Task: estimate the HSE06@PBE result for the ordered Mg0.5Zn0.5O(11-20) surface (R3m) (film thickness 4.9 Å).
Answer: calculated E_gap 3.8 eV
In the lab, Mg0.5Zn0.5O (alloy) shows a band gap of 4.5 eV (film).

Q: What does r2SCAN meta-GGA give for BiCuSeO (P4/nmm)?
A: The calculated E_gap is 0.5 eV.
In experiments on it, the band gap is 0.8 eV (ZrCuSiAs type).

Task: estimate the PBEsol0 result for Ga6Sb4AsP (Cm).
Answer: calculated E_gap 1.3 eV

Task: estimate the r2SCAN meta-GGA result for the Al1 As2 In2 Sb1(100) surface (Imm2) (film thickness 4.4 Å).
Answer: calculated E_gap 1.6 eV

Task: estimate the DFT-LDA result for C6 Pb1 Si5 (Cm).
Answer: calculated E_gap 0.9 eV

Q: What does DFT-LDA give for cadmium pyrovanadate (C2/m)?
A: The calculated E_gap is 2.3 eV.

Task: estimate the DFT (PBEsol) result for the (111) surface of YB6 (Pm-3m) (7.0 Å film).
Answer: calculated E_gap 0.0 eV

Task: estimate the DFT (PBE) result for rhombohedral barium metatitanate.
Answer: calculated E_gap 2.6 eV
When BaTiO3 (P4mm) is measured, the band gap is 3.2 eV (undoped).